DFT results

| compound | symmetry | system | experimental value | method | remark | maximum site-projected spin moment [Bohr magnetons] |
|---|---|---|---|---|---|---|
| Y<sub>2</sub>Co<sub>3</sub>RuSi<sub>2</sub>Ge<sub>2</sub> | No. 6 | 2 + 2 superlattice | - | r2SCAN | doubtful | 0.854 |
| CsGdS2 | R-3m | - | - | PBEsol | - | 6.928 |
| CsGdSeS | No. 13 | 2 + 2 superlattice | - | HSE06 | - | 7.020 |
| NaCuMnTeSe | No. 156 | 1 + 1 superlattice | - | PBEsol0 | - | 4.470 |
| cobalt nickel sulfide (CoNi<sub>3</sub>S<sub>4</sub>) | No. 215 | - | - | HSE06 | doubtful | 2.174 |
| cesium erbium sulfide (CsErS<sub>2</sub>) | No. 166 | - | - | HSE06 | - | 2.964 |
| UOTe | No. 129 | - | ordered moment = 2 μB (PbFCl type, for U) | PBEsol | - | 2.022 |
| strontium calcium vanadium oxide (SrCaVO<sub>3</sub>) | No. 13 | 2 + 2 superlattice | - | HSE12s | not the ground state | 2.447 |
| CrSCl | - | sheet | - | HSE06 | - | 2.991 |
| Y<sub>2</sub>FeAu intermetallic | No. 123 | - | - | r2SCAN | doubtful | 2.625 |
| lithium manganese chloride (Li<sub>2</sub>MnCl<sub>4</sub>) | No. 65 | - | - | HISS | - | 4.611 |
| VWO4 | P21/m | 4 + 4 superlattice | - | HISS | - | 1.361 |
| ErPS<sub>4</sub> | No. 141 | - | - | PBEsol | - | 2.688 |
| HfVS4 | P-3m1 | - | - | HSE06+D3(BJ) | - | 1.102 |
| Am2O2BrCl | P4mm | 1 + 1 superlattice | - | r2SCAN | - | 6.026 |
| Mn2FeIr2CoAl2 | P-4m2 | - | - | HISS | - | 4.126 |